Mg$_4$Y$_3$Cu$_2$ (001) [C2/m, #12], 7.6 Å thick / r2SCAN meta-GGA / surface energy σ: 0.89 J/m^2
ZrTi2Nb6 [C2/m], (010) surface, 6.9 Å film / AM05 (remark: doubtful: it includes the strain energy of another functional's geometry) / surface energy σ: 2.20 J/m^2
Ta$_4$VMn$_5$ (101) [P4/mmm, #123], 8.8 Å thick / r2SCAN+rVV10 / surface energy σ: 4.09 J/m^2
Zr$_4$GaSi (101) [P4/mcc, #124], 6.2 Å thick / r2SCAN+SOC (remark: doubtful: it includes the strain energy of another functional's geometry) / surface energy σ: 1.94 J/m^2
Pt$_4$CuGa (100) [C2/m, #12], 5.5 Å thick / optPBE-vdW (remark: doubtful: it includes the strain energy of another functional's geometry) / surface energy σ: 1.69 J/m^2
Ti$_4$GaAlN$_2$ (11-20) [P-6m2, #187], 4.5 Å thick / PET-OMAD-S (machine-learned potential) / surface energy σ: 2.34 J/m^2
CaMnAsH (100) [P4/nmm, #129], 3.8 Å thick / DFT (PBEsol) / surface energy σ: 1.25 J/m^2
TiIn3 [I4/mmm], (100) surface, 6.2 Å film / DFT-LDA (remark: doubtful: it includes the strain energy of another functional's geometry) / surface energy σ: 1.24 J/m^2
Ir$_2$Zn$_2$B (100) [P4/mbm, #127], 11.3 Å thick / PET-OMat-S (machine-learned potential) / surface energy σ: 2.20 J/m^2
TaMo2C [P63/mmc], (11-20) surface, 7.5 Å film / HSE03 (remark: doubtful: it includes the strain energy of another functional's geometry) / surface energy σ: 2.99 J/m^2
NiCuAl (001) [Cmcm, #63], 7.6 Å thick / HSE12s (remark: doubtful: it includes the strain energy of another functional's geometry) / surface energy σ: 1.88 J/m^2
NbIrCuAl [F-43m], (110) surface, 8.7 Å film / LAK (remark: doubtful: it includes the strain energy of another functional's geometry) / surface energy σ: 1.87 J/m^2